Calculated properties

1. CsI6InSr (P312, No. 149): r2SCAN+D3(BJ) formation energy -1.54 eV per atom
2. MoTa2W2 (I4mm, No. 107): SevenNet-l3i5 (machine-learned potential) formation energy -0.17 eV per atom
3. AgCu2Ti (Fm-3m, No. 225): HSE06 (remark: doubtful: it includes the strain energy of another functional's geometry) formation energy 0.08 eV per atom
4. Au2MgSrZn2 (P-3m1, No. 164): r2SCAN formation energy -0.56 eV per atom
5. ordered Nb2.5Ta0.5Ir (P-4m2, No. 115): HSE06 (remark: doubtful: it includes the strain energy of another functional's geometry) formation energy -0.56 eV per atom
6. AuInNiPd (Pmmm, No. 47): r2SCAN formation energy -0.26 eV per atom
7. lanthanum yttriate (LaYO3) (P-6m2, No. 187): SOGGA formation energy -3.28 eV per atom
8. Pb5S6Sn (P-3m1, No. 164): HSE06 formation energy -0.53 eV per atom
9. Ag2HgSiS3Te (Cm): r2SCAN+D3(BJ)-ATM formation energy -0.37 eV per atom
10. Ga3Ti2Zn (R-3m, No. 166): WC (remark: doubtful: it includes the strain energy of another functional's geometry) formation energy -0.37 eV per atom
11. ordered In0.2Ga0.4Al0.4N (I-4m2, No. 119): r2SCAN formation energy -0.88 eV per atom
12. LiSSeY (R3m, No. 160): MS1 formation energy -1.91 eV per atom
13. Hf2MgN (Cmcm, No. 63): PBEsol formation energy -0.91 eV per atom
14. Rb2Ag2ThS4 (C2/m): rev-vdW-DF2 (remark: doubtful: it includes the strain energy of another functional's geometry) formation energy -1.30 eV per atom
15. C4Mo2TiW (Pmm2, No. 25): MS2 (remark: doubtful: it includes the strain energy of another functional's geometry) formation energy -0.07 eV per atom
16. MgSrZn (P4/nmm, No. 129): MS1 (remark: doubtful: it includes the strain energy of another functional's geometry) formation energy -0.16 eV per atom